Simulation summary

Na2CO3 [P-1] by GGA-PBE → total magnetic moment per atom 0.00 Bohr magnetons per atom
Li2Cu(CN)3 [Cm] by r²SCAN → formation enthalpy -0.13 eV/atom
MnI2 [R-3m] by r2SCAN+rVV10 → formation enthalpy -0.81 eV/atom [expt.: MnI2 (P-3m1): formation enthalpy = -59 kcal/mol (298 K)]
spinel MnGa2O4 by HSE → HSE06 band gap reduction on ferromagnetic spin alignment 0.41 eV, FM-state bandgap (HSE06) 2.79 eV